Relaxed structures from a DFT study of the ligand transfer F* + Zn(CH3)2 → CH3* + ZnF(CH3), which hands CH3 to a top Zr atom (originally bonded to 5 F and 3 O) on fluorinated monoclinic ZrO2(-111), with 18.0 F per nm²

They can include metastable forms and reference structures, such as a clean host or a free molecule. Learned potentials proposed many of the starting structures, and made any amorphous part.

A slab (C2F48H6O48ZnZr36), relaxed in r2SCAN+rVV10 with the first 48 atoms held:
141
Lattice="11.9703 0 0 -4.9808 11.1149 0 0 0 27.5" pbc="T T F"
F 9.416 1.998 6.005
F 3.769 5.708 6.004
F -1.879 9.416 6
F 6.556 1.361 6.582
F 0.907 5.067 6.582
F 7.224 8.771 6.582
F 2.499 2.951 6.812
F 8.819 6.657 6.812
F 3.168 10.36 6.813
F -0.054 2.424 6.918
F 6.268 6.127 6.92
F 0.618 9.832 6.919
F 1.662 0.015 7.116
F 7.983 3.722 7.116
F 2.332 7.427 7.116
F 10.669 0.321 7.457
F 5.018 4.027 7.456
F -0.633 7.733 7.457
Zr 9.733 2.516 7.792
Zr 4.082 6.221 7.793
Zr -1.568 9.925 7.79
O 4.276 0.652 7.855
O -1.375 4.358 7.854
O 4.945 8.062 7.856
Zr 6.382 0.217 8.083
Zr 0.73 3.923 8.081
Zr 7.05 7.628 8.082
Zr 3.832 2.529 8.253
Zr -1.818 6.235 8.253
Zr 4.502 9.94 8.254
F 8.421 0.907 8.529
F 2.77 4.612 8.528
F -2.88 8.319 8.529
Zr 0.496 0.382 8.725
Zr 6.815 4.087 8.724
Zr 1.165 7.793 8.724
F 1.828 2.098 8.913
F 8.149 5.802 8.914
F 2.499 9.507 8.915
O 5.924 2.207 8.965
O 0.273 5.912 8.964
O 6.593 9.617 8.966
O -0.662 2.122 9.224
O 5.658 5.827 9.225
O 0.008 9.533 9.225
O 8.57 3.279 9.473
O 2.92 6.984 9.473
O -2.73 10.69 9.473
O 3.852 2.964 10.199
O -1.799 6.671 10.199
O 4.521 10.375 10.2
O 6.657 0.24 10.515
O 1.006 3.948 10.514
O 7.324 7.65 10.513
O 0.224 0.288 10.84
O 6.544 3.994 10.84
O 0.894 7.699 10.839
Zr 5.558 2.02 11.127
Zr -0.095 5.725 11.125
Zr 6.228 9.43 11.126
O 4.252 0.461 11.31
Zr -0.284 2.362 11.336
O -1.399 4.167 11.308
Zr 6.036 6.066 11.339
O 4.921 7.872 11.314
Zr 0.385 9.772 11.338
Zr 8.607 3.541 11.544
Zr 2.957 7.247 11.542
Zr -2.694 10.95 11.545
O 9.721 1.737 11.564
O 4.07 5.442 11.564
O -1.579 9.146 11.566
Zr 2.771 3.881 11.749
Zr 8.42 0.179 11.751
Zr -2.882 7.588 11.751
O 1.779 1.908 12.033
O 8.099 5.613 12.035
O 2.45 9.317 12.037
O 7.321 1.959 12.369
O 1.67 5.664 12.372
O -3.981 9.367 12.367
O 4.479 2.935 12.684
O -1.177 6.638 12.681
O 5.148 10.345 12.684
O -0.255 2.617 13.403
O 6.065 6.319 13.407
O 0.418 10.034 13.406
O 2.668 0.085 13.655
O 8.99 3.79 13.656
O 3.329 7.483 13.659
O 2.401 3.694 13.899
O -3.251 7.396 13.905
O 3.071 11.102 13.906
F 0.182 0.098 13.971
F 6.502 3.802 13.974
F 0.845 7.517 13.953
Zr 1.514 1.817 14.144
Zr 7.832 5.522 14.148
Zr 2.18 9.229 14.148
F -0.096 4.98 14.344
F 5.556 1.278 14.358
F 6.224 8.684 14.355
Zr 4.495 3.365 14.629
Zr -1.156 7.07 14.625
Zr 5.166 10.775 14.627
Zr 7.596 1.972 14.804
Zr 1.949 5.692 14.769
Zr -3.705 9.381 14.806
O 9.703 1.541 15.014
O 4.05 5.246 15.015
O -1.599 8.949 15.015
Zr -1.41 3.384 15.094
Zr 4.907 7.088 15.105
Zr -0.744 10.795 15.105
F 3.301 1.873 15.422
F -2.344 5.577 15.43
F 3.975 9.28 15.424
F 0.337 2.174 15.75
F 6.664 5.885 15.76
F 1.013 9.585 15.759
F 8.4 3.461 15.972
F 0.201 6.64 16.044
F 2.741 7.165 15.968
F -2.902 10.867 15.972
F 5.837 2.941 16.068
F 6.509 10.346 16.065
F 7.432 0.818 16.297
F 1.774 4.527 16.272
F 8.096 8.224 16.296
F 4.577 0.206 16.881
F -1.07 3.894 16.887
F 5.229 7.602 16.89
H 1.521 1.72 18.012
H 3.124 2.426 18.232
C 2.119 2.361 18.663
H 1.167 6.611 18.653
H -0.436 5.896 18.839
Zn 1.326 4.1 18.872
C 0.598 5.846 19.189
H 2.222 1.846 19.621
H 0.607 6.107 20.249

A slab (C2F48H6O48ZnZr36), relaxed in r2SCAN+rVV10 with the first 48 atoms held:
141
Lattice="11.9703 0 0 -4.9808 11.1149 0 0 0 27.5" pbc="T T F"
F 9.416 1.998 6.005
F 3.769 5.708 6.004
F -1.879 9.416 6
F 6.556 1.361 6.582
F 0.907 5.067 6.582
F 7.224 8.771 6.582
F 2.499 2.951 6.812
F 8.819 6.657 6.812
F 3.168 10.36 6.813
F -0.054 2.424 6.918
F 6.268 6.127 6.92
F 0.618 9.832 6.919
F 1.662 0.015 7.116
F 7.983 3.722 7.116
F 2.332 7.427 7.116
F 10.669 0.321 7.457
F 5.018 4.027 7.456
F -0.633 7.733 7.457
Zr 9.733 2.516 7.792
Zr 4.082 6.221 7.793
Zr -1.568 9.925 7.79
O 4.276 0.652 7.855
O -1.375 4.358 7.854
O 4.945 8.062 7.856
Zr 6.382 0.217 8.083
Zr 0.73 3.923 8.081
Zr 7.05 7.628 8.082
Zr 3.832 2.529 8.253
Zr -1.818 6.235 8.253
Zr 4.502 9.94 8.254
F 8.421 0.907 8.529
F 2.77 4.612 8.528
F -2.88 8.319 8.529
Zr 0.496 0.382 8.725
Zr 6.815 4.087 8.724
Zr 1.165 7.793 8.724
F 1.828 2.098 8.913
F 8.149 5.802 8.914
F 2.499 9.507 8.915
O 5.924 2.207 8.965
O 0.273 5.912 8.964
O 6.593 9.617 8.966
O -0.662 2.122 9.224
O 5.658 5.827 9.225
O 0.008 9.533 9.225
O 8.57 3.279 9.473
O 2.92 6.984 9.473
O -2.73 10.69 9.473
O 3.851 2.963 10.199
O -1.799 6.671 10.198
O 4.521 10.375 10.202
O 6.657 0.242 10.517
O 1.006 3.946 10.513
O 7.324 7.653 10.512
O 0.224 0.289 10.84
O 6.543 3.992 10.839
O 0.893 7.698 10.839
Zr 5.557 2.02 11.127
Zr -0.093 5.725 11.125
Zr 6.227 9.43 11.128
O 4.253 0.461 11.313
Zr -0.285 2.362 11.336
O -1.399 4.166 11.305
Zr 6.035 6.067 11.336
O 4.922 7.872 11.314
Zr 0.387 9.771 11.339
Zr 8.607 3.541 11.543
Zr 2.956 7.246 11.544
Zr -2.693 10.95 11.543
O 9.721 1.736 11.565
O 4.069 5.441 11.561
O -1.579 9.146 11.565
Zr -2.881 7.587 11.748
Zr 8.42 0.176 11.755
Zr 2.77 3.883 11.75
O 1.779 1.907 12.035
O 8.095 5.615 12.029
O 2.449 9.315 12.036
O 7.322 1.958 12.374
O 1.669 5.663 12.368
O -3.98 9.367 12.367
O 4.478 2.939 12.683
O -1.175 6.638 12.681
O 5.146 10.343 12.691
O -0.251 2.628 13.405
O 6.059 6.312 13.406
O 0.418 10.026 13.407
O 2.666 0.084 13.656
O 8.993 3.804 13.652
O 3.336 7.488 13.658
O 2.4 3.693 13.904
O -3.252 7.394 13.898
O 3.067 11.094 13.904
F 0.179 0.105 13.957
F 6.504 3.798 13.976
F 0.848 7.505 13.968
Zr 1.515 1.817 14.143
Zr 7.828 5.524 14.143
Zr 2.18 9.223 14.151
F 5.543 1.276 14.347
F 6.223 8.674 14.345
F -0.1 4.983 14.353
Zr 4.494 3.364 14.63
Zr -1.159 7.065 14.626
Zr 5.17 10.772 14.633
Zr 7.589 1.961 14.797
Zr 1.944 5.679 14.796
Zr -3.704 9.378 14.794
O 9.697 1.54 14.979
O 4.047 5.243 15.024
O -1.597 8.947 15.005
Zr -1.42 3.383 15.088
Zr 4.906 7.085 15.102
Zr -0.743 10.79 15.102
F 3.297 1.874 15.429
F -2.354 5.578 15.435
F 3.976 9.281 15.43
F 0.327 2.15 15.753
F 6.663 5.88 15.759
F 1.007 9.576 15.76
F 8.406 3.44 15.972
F 2.742 7.167 15.971
F 6.561 10.319 16.039
F -2.894 10.86 15.972
F 5.836 2.933 16.066
F 0.185 6.644 16.064
F 7.393 0.799 16.276
F 1.764 4.521 16.287
F 8.117 8.211 16.284
F 4.564 0.191 16.887
F -1.065 3.902 16.876
F 5.239 7.612 16.884
H 4.875 11.072 17.791
H 9.383 1.67 17.856
H 2.388 1.211 18.219
C 9.999 0.901 18.327
H 1.878 2.907 18.268
Zn -0.122 1.415 18.475
C 1.711 1.918 18.704
H 9.578 0.741 19.324
H 1.99 1.968 19.759

A slab (C2F48H6O48ZnZr36), relaxed in r2SCAN+rVV10 with the first 48 atoms held:
141
Lattice="11.9703 0 0 -4.9808 11.1149 0 0 0 27.5" pbc="T T F"
F 9.416 1.998 6.005
F 3.769 5.708 6.004
F -1.879 9.416 6
F 6.556 1.361 6.582
F 0.907 5.067 6.582
F 7.224 8.771 6.582
F 2.499 2.951 6.812
F 8.819 6.657 6.812
F 3.168 10.36 6.813
F -0.054 2.424 6.918
F 6.268 6.127 6.92
F 0.618 9.832 6.919
F 1.662 0.015 7.116
F 7.983 3.722 7.116
F 2.332 7.427 7.116
F 10.669 0.321 7.457
F 5.018 4.027 7.456
F -0.633 7.733 7.457
Zr 9.733 2.516 7.792
Zr 4.082 6.221 7.793
Zr -1.568 9.925 7.79
O 4.276 0.652 7.855
O -1.375 4.358 7.854
O 4.945 8.062 7.856
Zr 6.382 0.217 8.083
Zr 0.73 3.923 8.081
Zr 7.05 7.628 8.082
Zr 3.832 2.529 8.253
Zr -1.818 6.235 8.253
Zr 4.502 9.94 8.254
F 8.421 0.907 8.529
F 2.77 4.612 8.528
F -2.88 8.319 8.529
Zr 0.496 0.382 8.725
Zr 6.815 4.087 8.724
Zr 1.165 7.793 8.724
F 1.828 2.098 8.913
F 8.149 5.802 8.914
F 2.499 9.507 8.915
O 5.924 2.207 8.965
O 0.273 5.912 8.964
O 6.593 9.617 8.966
O -0.662 2.122 9.224
O 5.658 5.827 9.225
O 0.008 9.533 9.225
O 8.57 3.279 9.473
O 2.92 6.984 9.473
O -2.73 10.69 9.473
O 3.851 2.963 10.199
O -1.799 6.671 10.198
O 4.521 10.375 10.201
O 6.657 0.242 10.517
O 1.006 3.946 10.513
O 7.324 7.652 10.512
O 0.224 0.289 10.84
O 6.544 3.992 10.839
O 0.893 7.698 10.839
Zr 5.557 2.02 11.128
Zr -0.093 5.725 11.125
Zr 6.227 9.43 11.127
O 4.253 0.461 11.313
Zr -0.285 2.362 11.337
O -1.4 4.166 11.305
Zr 6.035 6.067 11.336
O 4.922 7.871 11.313
Zr 0.387 9.771 11.339
Zr 8.607 3.541 11.543
Zr 2.956 7.246 11.544
Zr -2.693 10.95 11.543
O 9.721 1.736 11.566
O 4.069 5.441 11.561
O -1.579 9.146 11.565
Zr -2.881 7.587 11.748
Zr 8.42 0.176 11.754
Zr 2.77 3.883 11.751
O 1.779 1.907 12.035
O 8.095 5.615 12.03
O 2.449 9.315 12.036
O 7.322 1.958 12.374
O 1.669 5.663 12.369
O -3.98 9.367 12.368
O 4.478 2.939 12.684
O -1.175 6.638 12.681
O 5.145 10.342 12.69
O -0.25 2.63 13.405
O 6.059 6.313 13.406
O 0.418 10.027 13.407
O 2.666 0.083 13.657
O 8.991 3.803 13.653
O 3.336 7.488 13.658
O 2.4 3.693 13.904
O -3.252 7.395 13.899
O 3.067 11.094 13.904
F 0.178 0.106 13.955
F 6.503 3.799 13.977
F 0.847 7.506 13.968
Zr 1.515 1.817 14.143
Zr 7.828 5.525 14.143
Zr 2.18 9.223 14.151
F 5.545 1.277 14.349
F 6.223 8.675 14.346
F -0.101 4.984 14.355
Zr 4.494 3.365 14.631
Zr -1.16 7.066 14.627
Zr 5.169 10.772 14.632
Zr 7.592 1.963 14.791
Zr 1.944 5.681 14.794
Zr -3.704 9.381 14.793
O 9.699 1.54 14.975
O 4.047 5.244 15.025
O -1.597 8.948 15.005
Zr -1.419 3.384 15.09
Zr 4.906 7.086 15.102
Zr -0.743 10.792 15.103
F 3.298 1.873 15.428
F -2.354 5.577 15.435
F 3.976 9.281 15.43
F 0.329 2.153 15.754
F 6.664 5.883 15.759
F 1.008 9.579 15.76
F 8.407 3.437 15.973
F 2.739 7.17 15.969
F 6.557 10.324 16.039
F -2.896 10.863 15.972
F 5.832 2.937 16.068
F 0.183 6.646 16.065
F 7.4 0.805 16.274
F 1.761 4.525 16.286
F 8.116 8.215 16.284
F 4.563 0.19 16.888
F -1.07 3.893 16.881
F 5.237 7.611 16.885
H 9.476 1.474 17.73
H 5.013 10.911 18.012
H 2.448 1.283 18.197
H 1.888 2.961 18.298
C 10.078 0.827 18.372
Zn -0.061 1.402 18.508
C 1.76 1.958 18.712
H 9.599 0.85 19.355
H 2.059 1.99 19.762
